Crystal & Space group & System & Method & Result \\
\hline
WMo2Pt6 & C2/m & -0.8% uniaxial strain along [001] & PET-OMat-S (machine-learned potential) & volume 15.3 Å³ per atom \\
PbSiGe2 & P3m1 & -2.4% uniaxial strain along [1-100], other dimensions held & PBEsol & energy relative to the unstrained cell 5.182 meV/atom; uniaxial stress, positive in tension -2.473 GPa \\
HfSi$_{3}$C$_{3}$Sn & P3m1 & - & LDA & calculated band gap 0.00 eV \\
Cu$_{2}$PbO$_{2}$ & C2/c & +1.12% [001]/[010] shear strain & r2SCAN & mean electron effective mass 0.41 electron masses \\